DFT results

DFT (LDA) predicts that monolayer In2S3 in the α-In2Se3 structure (at +1% biaxial strain, in a form with sixfold metals and the middle anion off-centre, on the polar form's lattice) (remark: not checked against measurements) has a ΔE relative to the polar phase of -20.77 meV per 5-atom cell.
DFT (LDA) predicts that monolayer Al2Se2Te in the α-In2Se3 structure with atomic sequence Se–Al–Te–Al–Se from bottom to top (in a form that is polar, but stacked as AbBaC, on its own relaxed lattice) (remark: not checked against measurements; the gap closes away from the polar form, so it's sensitive to the k-mesh) has a ΔE relative to the polar phase of -11.76 meV per 5-atom cell.
r2SCAN+rVV10 predicts that monolayer In2SSe2 in the α-In2Se3 structure with atomic sequence Se–In–S–In–Se from bottom to top (in a form with sixfold metals and the middle anion centred (AbCaB), on its own relaxed lattice) (remark: not checked against measurements) has a ΔE relative to the polar phase of 118.18 meV per 5-atom cell.
DFT (r2SCAN) predicts that monolayer Ga2Se2Te in the α-In2Se3 structure with atomic sequence Se–Ga–Te–Ga–Se from bottom to top (AbCaB stacking with sixfold metals and central anion centred, polar-form lattice) (remark: not checked against measurements; rough, as the gap is nearly or fully closed; the gap closes away from the polar form, so it's sensitive to the k-mesh; the polar form is unstable) has a ΔE relative to the polar phase of 248.02 meV per 5-atom cell.
DFT (r2SCAN) predicts that monolayer AlGaSe2Te in the α-In2Se3 structure (bottom to top: Se-Al-Te-Ga-Se) (polar AbBaC arrangement at its own equilibrium lattice, where the polar form has its tetrahedrally coordinated metal below) (remark: not checked against measurements; the gap closes away from the polar form, so it's sensitive to the k-mesh; the polar form is unstable) has a ΔE relative to the polar phase of -19.84 meV per 5-atom cell.
DFT (r2SCAN) gives monolayer Al2SSe2 in the α-In2Se3 structure with atomic sequence Se–Al–S–Al–Se from bottom to top (in a form with both metals fourfold, on its own relaxed lattice) (remark: not checked against measurements) a ΔE relative to the polar phase of 174.77 meV per 5-atom cell.
r2SCAN+rVV10 gives monolayer Ga2S2Se in the α-In2Se3 structure with atomic sequence S–Ga–Se–Ga–S from bottom to top (in a form that is polar, but stacked as AbBaC, on its own relaxed lattice) (remark: not checked against measurements) a ΔE relative to the polar phase of 0.46 meV per 5-atom cell.
DFT (LDA) predicts that monolayer α-In2Se3-type In2SeTe2 whose planes run Se, In, Te, In, Te from the bottom (reversed state with the fourfold cation uppermost, in-plane lattice held at the polar value, polar state having the fourfold cation beneath) (remark: not checked against measurements; the gap closes away from the polar form, so it's sensitive to the k-mesh) has a ΔE relative to the polar phase of 18.90 meV per 5-atom cell.